Simulation summary

Calculations on 1/3[202̄1̄](011̄2) slip in Al₂O₃ (R3̄c, rhombohedral) (slip between atomic layers separated by 1.35 Å) with LDA on r²SCAN geometries (remark: not checked against measurements) yield a unstable stacking fault energy (relaxed only along the normal) of 4568 mJ/m².
With DFT-r2SCAN, we obtain for slip by 1/3[2-1-10] on (0001) in InP (P63mc) (in the shuffle set) (remark: not checked against measurements) a unstable stacking fault energy (also relaxed sideways) of 938 mJ/m² and a fraction of the slip at the energy's maximum (also relaxed sideways) of 0.5.
Calculations on 1/2[110](001) slip in CdSe (F4̄3m, cubic) (slip between atomic layers separated by 1.53 Å) with DFT-r2SCAN (remark: not checked against measurements) yield a unstable stacking fault energy (also relaxed sideways) of 1032 mJ/m² and a fraction of the slip at the energy's maximum (also relaxed sideways) of 0.5.
Calculations on 1/2[11̄0](111) slip in ZnSe (F4̄3m, cubic) (shuffle set, 2% biaxial compressive strain in the slip plane) with DFT-r2SCAN (remark: not checked against measurements) yield a unstable stacking fault energy (relaxed only along the normal) of 828 mJ/m², a fraction of the slip at the energy's maximum (relaxed only along the normal) of 0.5 and a greatest restoring stress (relaxed only along the normal) of 7.05 GPa.
With PBEsol on r²SCAN geometries, we obtain for 1/6[112̄](111) slip in GaP (F4̄3m, cubic) (glide set, ε_zz = +3% with z normal to the slip plane, energies as enthalpies at the resulting constant σ_zz) (remark: not checked against measurements) a unstable stacking fault energy (relaxed only along the normal) of 1291 mJ/m² and a fault energy after the whole slip (relaxed only along the normal) of 25.5 mJ/m².
With DFT-r2SCAN, we obtain for slip by 1/3[-1100] on (0001) in SiC (P63mc) (4H polytype, in the glide set, with 10×10²⁰ free electrons per cm³) (remark: not checked against measurements) a unstable stacking fault energy (relaxed only along the normal) of 3052 mJ/m², a fraction of the slip at the energy's maximum (relaxed only along the normal) of 0.5, a greatest restoring stress (relaxed only along the normal) of 54.65 GPa and a fault energy after the whole slip (relaxed only along the normal) of -37.0 mJ/m².
With DFT-r2SCAN, we obtain for slip by 1/2[1-10] on (110) in Ru (Fm-3m) (remark: not checked against measurements) a unstable stacking fault energy (relaxed only along the normal) of 1436 mJ/m², a fraction of the slip at the energy's maximum (relaxed only along the normal) of 0.5 and a greatest restoring stress (relaxed only along the normal) of 18.60 GPa.
With LDA on r²SCAN geometries, we obtain for slip by 1/2[1-10] on (111) in GaN (F-43m) (in the shuffle set) (remark: not checked against measurements) a unstable stacking fault energy (relaxed only along the normal) of 2474 mJ/m².
Calculations on 1/3[11̄00](0001) slip in ZnO (P6₃mc, hexagonal) (glide-set plane, p-type with a carrier density of 10×10²⁰ cm^-3) with DFT-r2SCAN (remark: not checked against measurements) yield a unstable stacking fault energy (relaxed only along the normal) of 983 mJ/m², a fraction of the slip at the energy's maximum (relaxed only along the normal) of 0.5, a greatest restoring stress (relaxed only along the normal) of 17.25 GPa and a fault energy after the whole slip (relaxed only along the normal) of 67.4 mJ/m².
With DFT-r2SCAN, we obtain for 1/6[112̄](111) slip in Cu₃Au (Pm3̄m, cubic) (slip between atomic layers separated by 2.16 Å) (remark: not checked against measurements) a unstable stacking fault energy (relaxed only along the normal) of 197 mJ/m², a fraction of the slip at the energy's maximum (relaxed only along the normal) of 0.62, a greatest restoring stress (relaxed only along the normal) of 3.28 GPa and a fault energy after the whole slip (relaxed only along the normal) of 174 mJ/m².
Calculations on 1/2[11̄0](111) slip in GaAs (F4̄3m, cubic) (shuffle set, p = 2×10²⁰ cm⁻³) with DFT-r2SCAN (remark: not checked against measurements) yield a unstable stacking fault energy (also relaxed sideways) of 1245 mJ/m² and a fraction of the slip at the energy's maximum (also relaxed sideways) of 0.5.
Calculations on 1/3[1̄1̄23](112̄2) slip in Os (P6₃/mmc, hexagonal) with RPBE on r²SCAN geometries (remark: not checked against measurements) yield a unstable stacking fault energy (relaxed only along the normal) of 2975 mJ/m².